DFT results

Task: estimate the r2SCAN meta-GGA result for cubic Nb<sub>3</sub>Au (Pm-3n).
Answer: length of lattice vector a 5.216 Å
As measured, it has a = 5.211 Å (W3O type (cP8), polycrystal, X-ray diffraction).

Q: What does PET-OMat-S (machine-learned potential) give for a La-on-Y substitution (LaY) in tetragonal Y<sub>2</sub>IrPt<sub>3</sub>Al<sub>4</sub> (P-4m2) (1-in-8 replacement)?
A: The energy of substitution is 0.12 eV.

Q: What does TM give for Fe4RuCo4Ni (Pm) (remark: doubtful: it includes the strain energy of another functional's geometry)?
A: The E<sub>f</sub> is 0.01 eV/atom.

Task: estimate the DFT (PBEsol) result for a neutral Br-on-I antisite in In2SnBr2I2 (P-1) (35-atom cell, from the pure elements).
Answer: E<sub>form</sub> -0.30 eV

Q: What does rVV10 give for orthorhombic Zr<sub>2</sub>IBr<sub>5</sub> (Amm2)?
A: The average DOS within approximately ±0.4 eV of the Fermi level is 0.650 states/eV per atom.

Task: estimate the DFT (PBEsol) result for triclinic Rb<sub>3</sub>KCl<sub>8</sub> (P1) (remark: doubtful).
Answer: directional harmonic mean hole mass ⟨1/m<sub>h</sub>*⟩⁻¹ 1.022 m_e

Task: estimate the MVS result for hexagonal Ti<sub>4</sub>AuC<sub>2</sub>Sb (P-6m2).
Answer: calculated band gap 0.00 eV

Q: What does r2SCAN meta-GGA give for MgNiO3 (R-3)?
A: The G<sub>H</sub> is 102.0 GPa, the modulus of elasticity (Hill average) is 259.6 GPa, the elastic stiffness constant C<sub>11</sub> is 343.6 GPa, the elastic stiffness constant C<sub>12</sub> is 137.7 GPa, the elastic stiffness constant C<sub>13</sub> is 117.9 GPa and the elastic stiffness constant C<sub>33</sub> is 287.7 GPa.

Q: What does r2SCAN-L give for C substituting for O (site 1 of 2) in MgTa2O6 (P42/mnm) (1 in 24)?
A: The total spin magnetic moment of the cell is 2 μ_B and the largest on-site spin moment is 0.736 μ_B.

Q: What does HSE06 hybrid DFT give for monoclinic Sc<sub>5</sub>CO<sub>5</sub> (C2/m)?
A: The calculated band gap is 0.00 eV.

Task: estimate the r2SCAN meta-GGA result for hexagonal MgRuAs (P-62m).
Answer: E<sub>f</sub> -0.44 eV/atom

Q: What does DFT (PBEsol) give for Cs2KRbHg2Te2 (P4222)?
A: The volume per atom is 39.6 A^3/atom.

Task: estimate the r2SCAN meta-GGA result for the point defect Pb_Na in Fr₂NaAlCl₆ (Fm3̄m) (1 in 4).
Answer: total spin magnetic moment of the cell 1 μ_B and largest on-site spin moment 0.308 μ_B

Task: estimate the rVV10 result for a Pt-on-Ru substitution (PtRu) in cubic Laves phase PuRu<sub>2</sub> (1-in-16 replacement) (remark: doubtful).
Answer: average DOS within approximately ±0.4 eV of the Fermi level 2.178 states/eV per atom, DOS spin polarization near E<sub>F</sub> 62.47 %, total spin magnetic moment of the cell 31.77 μ_B and largest on-site spin moment 4.650 μ_B

Q: What does PET-OMat-S (machine-learned potential) give for monoclinic Ba<sub>2</sub>Sr<sub>6</sub>Ca (C2/m)?
A: The E<sub>f</sub> is 0.01 eV/atom.

Q: What does r2SCAN meta-GGA give for tetragonal Y<sub>3</sub>ZrRh<sub>4</sub> (P4/mmm)?
A: The average DOS within approximately ±0.4 eV of the Fermi level is 0.550 states/eV per atom.

Task: estimate the TASK result for a Se-on-S substitution (SeS) (site 4 of 6) in a sheet of Sb<sub>3</sub>AsS<sub>6</sub> (1-in-18 replacement) (remark: doubtful).
Answer: ionization potential (IP) 5.46 eV

Task: estimate the HSE06 hybrid DFT result for monoclinic Sc<sub>3</sub>AsSe<sub>2</sub> (C2/m).
Answer: calculated band gap 0.00 eV

Q: What does r2SCAN meta-GGA give for a Cd-on-Pd substitution (CdPd) (site 4 of 5) in tetragonal Mg<sub>3</sub>Pd<sub>12</sub>Ga (P4/mmm) (1-in-24 replacement)?
A: The average DOS within approximately ±0.4 eV of the Fermi level is 0.712 states/eV per atom.

Q: What does r2SCAN meta-GGA give for tetragonal MgAg<sub>2</sub>GeO<sub>4</sub> (I-4)?
A: The minimum optical phonon frequency ω<sub>min</sub> at the Γ point (imaginary modes negative) is 44.64 1/cm.

Q: What does PET-MAD-S 1.6 (machine-learned potential) give for monoclinic NbWTe₄ (Cm) (remark: doubtful: it includes the strain energy of another functional's geometry)?
A: The E<sub>f</sub> is -0.32 eV/atom.

Q: What does PBE0 give for an Au-on-Mg substitution (AuMg) in tetragonal SrMg<sub>2</sub>H<sub>6</sub> (P4/mmm) (1-in-8 replacement) (remark: doubtful: the run may have ended in a false, metastable or unconverged electronic or spin state)?
A: The calculated largest gap near E<sub>F</sub> is 0.685 eV, the calculated energy gap between occupied and unoccupied states is 0.000 eV, the total spin magnetic moment of the cell is 0.500 μ_B and the largest on-site spin moment is 0.142 μ_B.

Q: What does HSE06+D3(BJ) give for a neutral Ga antisite on the In site (GaIn) (site 1 of 5) in monoclinic In<sub>5</sub>Ga<sub>3</sub>Te<sub>4</sub>Se<sub>4</sub> (Cm) (supercell of 48 atoms)?
A: The calculated largest gap near E<sub>F</sub> is 0.900 eV and the calculated energy gap between occupied and unoccupied states is 0.900 eV.

Task: estimate the r2SCAN+rVV10 result for the (11-20) face of hexagonal ScSe (P-6m2) (12.6 Å thick film).
Answer: workfunction 3.35 eV